Computed values

TaW3Se5Te3 in P3m1 was studied in HSE06, where its theoretical E$_g$ equals 0.0 eV.